{"formula": "a 6-atom Sb cluster on Si(111), with one CH3 on each top Si atom", "case": "lowest flat-lying form", "xc": "r2SCAN+rVV10", "shortest Sb-Sb bond length in the cluster [Å]": 2.68, "shortest interatomic distance to H in the surface [Å]": 3.33, "cluster charge by Bader (QTAIM) partitioning [e]": 0.01, "cluster-projected net spin moment, Hirshfeld scheme [μ_B]": 1.8, "cluster adhesion energy referenced to the unrelaxed gas-phase cluster in its supported shape (positive means bound) [eV]": 0.77}
{"formula": "the reaction CCC* → C2* + C* on Rh(211)", "xc": "r2SCAN+rVV10//rev-vdW-DF2", "remark": "not checked against measurements; the slab's lower magnetic state isn't used", "energy change of the surface reaction, each species adsorbed on its own [eV]": -1.13}
{"formula": "cubic strontium titanium oxide", "sg": "Pm3̄m", "case": "Fe_Ti, chemical potentials referenced to the elemental phases", "xc": "r2SCAN with HSE06 band edges", "remark": "not checked against measurements", "defect formation energy at mid-gap [eV]": 6.09, "most stable charge state with the Fermi level at midgap [e]": -1}
{"formula": "lithium–magnesium neutral-atom pair in isolation", "case": "lowest state found, referenced to the free atoms", "xc": "scalar-relativistic CCSD(T)", "remark": "not checked against measurements", "pair potential V(r) at r = 2 Å [eV]": 1.328, "pair potential V(r) at r = 2.2 Å [eV]": 0.641, "pair potential V(r) at r = 2.4 Å [eV]": 0.230, "pair potential V(r) at r = 2.6 Å [eV]": 0.005}
{"formula": "the gas-phase reaction AlH2F → AlF + H2", "xc": "r2SCAN+rVV10//PBE0-D3(BJ)", "remark": "not checked against measurements", "heat of reaction, ΔH, at 298 K [kJ/mol]": 72.6}
{"formula": "monoclinic ordered Hf₀.₅Zr₀.₅O₂", "sg": "P2₁", "case": "S_O, ordered alloy, lattice site 2a, coordination shell Zr ×2, Hf ×1, O ×1 at avg. 2.21 Å", "xc": "r2SCAN with HSE06 band edges", "zero-phonon energy for electron capture at a centre of charge +2 [eV]": 3.55, "relaxation energy for electron capture in charge state +2 [eV]": 2.60, "average vibrational quantum for electron capture by a centre of charge +2 [meV]": 42, "lower bound on the Huang–Rhys factor S for electron capture in charge state +2": 62.1, "classical nonradiative multiphonon (NMP) barrier for electron capture in charge state +2 [eV]": 0.09, "300 K emission peak width (FWHM) for capture of a CBM electron by the +2 charge state [eV]": 0.95}
{"formula": "Hf₀.₅Zr₀.₅O₂ in the tetragonal P42/nmc structure with Ca replacing 3.12% of the cations, charge-balanced by vacancies on 1.56% of the O sites", "case": "film constrained in plane to the (111) net of the polar phase, biaxially strained by +1%, own lowest-energy orientation, alloy modeled by one Zr₁₆Hf₁₅CaO₆₃ SQS", "xc": "HSE06 on r2SCAN+rVV10 geometries", "remark": "the same calculation in r2SCAN+rVV10 missed its lab check", "energy referenced to the polar Pca21 film [meV per formula unit]": 32.6}
{"formula": "t-phase ZrO₂ (space group P42/nmc) with 3.12 cation% Lu and 3.12 cation% Ta", "case": "fully relaxed, single Zr₃₀LuTaO₆₄ SQS", "xc": "r2SCAN+rVV10", "calculated density [g cm⁻³]": 6.356, "effective infrared-active mode frequency [1/cm]": 192}